Simulation summary

Formula  Space group  Case  Functional  Remark  Result
BaAu4Bi4  I4/m  -  rMS-RPBEl  doubtful: it includes the strain energy of another functional's geometry  formation enthalpy -0.3 eV atom⁻¹
In₅N₂Sb₃  No. 44  -  PBEsol  -  V/N 23 Å3/atom
Hf2S  P63/mmc  -2.4% uniaxial strain along [1-100]  PBEsol  -  calculated band gap E_g 0.0 eV
TaCoNi₂  No. 38  under biaxial strain of +3% in the (001) plane, other dimensions fixed  r2SCAN  -  density of states N(E) averaged over approximately E_F ± 0.2 eV 0.435 states/eV per atom; total energy per atom referenced to zero strain 35.47 meV atom⁻¹; mean in-plane stress (negative in compression) 15.03 GPa
Sr₂PtLi  No. 160  in the unit cell of Sr₂PtZn  r²SCAN+SOC  doubtful  mean Fermi velocity ⟨v_F⟩ 4.338 10⁵ m/s
C6H6N2O2  Pna21  -  r²SCAN+D3(BJ)  -  lowest Γ-point phonon frequency excluding acoustic modes (imaginary reported as negative) 35.08 cm-1
K₂AgAuTe₂  No. 187  -  MACE-MPA-0 (machine-learned potential)  -  C44 7.08 GPa; Poisson's ratio ν_H in the Hill approximation 0.279; v_L (polycrystal) 2.736 km s⁻¹; transverse elastic wave velocity in the polycrystal 1.514 km s⁻¹; Debye temperature from elastic constants 155.9 K
MnC₁₈N₅H₁₆O₄  No. 2  under uniaxial strain of +1.5% in the [001] direction  mBEEF  -  largest local spin magnetic moment μ_spin 3.668 μ_B